First-principles data

r²SCAN run on α-gallium oxide, B replacing Ga, net charge +4, off-centre B in the optimised geometry finished: off-centre shift of boron relative to the lattice site = 0.97 Å